crystal & space group & functional & net magnetization [μ_B/atom] \\
\hline
Nb$_{3}$K$_{2}$CsO$_{9}$ & #99 & r²SCAN & 0.00 \\
BeZn$_{3}$S$_{4}$ & #31 & r2SCAN+rVV10 & 0.00 \\
InBe$_{31}$PTe$_{31}$ & #1 & r²SCAN & 0.00 \\
CrAl$_{15}$N$_{16}$ & #156 & r²SCAN & 0.00 \\
Ge3SeS2 & Pnma & r2SCAN+rVV10 & 0.00 \\
In$_{31}$AgCa$_{15}$GeO$_{64}$ & #160 & r²SCAN & 0.00 \\
GaInS$_{3}$ & #169 & r²SCAN & 0.00 \\
Al$_{3}$Fe$_{2}$Ca & #191 & r²SCAN & 0.00 \\
PbPt$_{2}$Te & #160 & r²SCAN & 0.00 \\
Na$_{3}$AlO$_{4}$ & #74 & r²SCAN & 0.00 \\
NiYSi$_{2}$ & #63 & r²SCAN & 0.00 \\
In$_{2}$Pd$_{2}$Rh$_{3}$Li$_{3}$ & #166 & r²SCAN & 0.00 \\
Lu3TaV7SiO24 & P1 & HSE06 & 0.00 \\
Al$_{7}$As$_{3}$S$_{6}$ & #22 & r2SCAN+rVV10 & 0.00 \\
Sc$_{2}$IF$_{5}$ & #55 & r²SCAN & 0.00 \\
titanium tribromide & #70 & r2SCAN+rVV10 & 0.00 \\
CaAu3Cd2 & P63/mmc & r²SCAN & 0.00 \\
Ni2As & Cmc21 & r²SCAN & 0.00 \\
Rh$_{8}$KSb$_{5}$ & #123 & r²SCAN & 0.00 \\
AlGaCu$_{2}$Te$_{4}$ & #31 & r2SCAN+rVV10 & 0.00 \\
La3YS6 & C2/m & r²SCAN & 0.00 \\
Re$_{3}$VTa$_{2}$ & #194 & r²SCAN & 0.00 \\
SnGeO$_{4}$ & #13 & r²SCAN & 0.00 \\
Mn3Al4Si3 & Im-3m & r²SCAN & 0.62 \\